Computed values

Formula	Symmetry	System	Method	Remark	Result
alpha-quartz SiO2	-	boron at the silicon position neighboring phosphorus at the silicon position, total spin moment of 1 μB in the -1 charge state and 0 μB in the -2 charge state, with a metastable structure in the -1 charge state	HSE	one charge is never the lowest (negative U); the pair isn't bound at some charges	mass-weighted atomic displacement between the relaxed -1 and -2 charge states 7.74 amu^½ Å; ΔR_max between charge states -1 and -2 1.32 Å
monoclinic HfO2	-	oxygen vacancy defect neighboring the hydrogen interstitial, O site surrounded by 4 Hf atoms averaging 2.20 Å away, m_tot(q = 0) = 1 μB, m_tot(q = -1) = 0 μB, q = 0 not in its ground-state configuration	r²SCAN	one charge is never the lowest (negative U)	mass-weighted atomic displacement between the relaxed 0 and -1 charge states 4.22 amu^½ Å; ΔR_max between charge states 0 and -1 1.49 Å
alpha-Al2O3	R-3c	C on Al's site, net spin 1 μB at charge 0 and 0 μB at charge -1	HISS	it has rearranged away from the named sites	mass-weighted atomic displacement between the relaxed 0 and -1 charge states 2.63 amu^½ Å; ΔR_max between charge states 0 and -1 0.36 Å
HfZrO4	Pc	vacancy of O next to a vacancy of O, on the O site with 2 Hf + 2 Zr neighbours at a mean 2.19 Å and the O site with 2 Hf + 2 Zr neighbours at a mean 2.19 Å, net spin 1 μB at charge -1 and 0 μB at charge -2, in a metastable form at charge -2	r²SCAN	one charge is never the lowest (negative U)	mass-weighted atomic displacement between the relaxed -1 and -2 charge states 1.97 amu^½ Å; ΔR_max between charge states -1 and -2 0.12 Å
monoclinic ZrO2	P21/c	Se on O's site, on the O site with 3 Zr neighbours at a mean 2.09 Å, net spin 1 μB at charge +1 and 0 μB at charge 0	r²SCAN	it has rearranged away from the named sites; one charge is never the lowest (negative U)	mass-weighted atomic displacement between the relaxed +1 and 0 charge states 2.79 amu^½ Å; ΔR_max between charge states +1 and 0 0.24 Å
4H-SiC	No. 186	silicon-on-carbon antisite defect neighboring the fluorine interstitial, C site with quasi-cubic stacking, spin magnetic moments of 1 μB in the +2 charge state and 0 μB in the +1 charge state, with the +1 state in a metastable atomic configuration	DD-r²SCAN	one charge is never the lowest (negative U)	mass-weighted atomic displacement between the relaxed +2 and +1 charge states 1.88 amu^½ Å; ΔR_max between charge states +2 and +1 0.24 Å
AlN	-	molybdenum at the aluminum position, total spin moment of 3 μB in the 0 charge state and 4 μB in the -1 charge state, with a metastable structure in the 0 charge state	r²SCAN	-	mass-weighted atomic displacement between the relaxed 0 and -1 charge states 2.46 amu^½ Å; ΔR_max between charge states 0 and -1 0.22 Å
diamond (C)	-	carbon interstitial, total spin moment of 0 μB in the 0 charge state and 1 μB in the -1 charge state	HISS	the spin is unsure; may be a broken-symmetry spin state	mass-weighted atomic displacement between the relaxed 0 and -1 charge states 0.24 amu^½ Å; ΔR_max between charge states 0 and -1 0.02 Å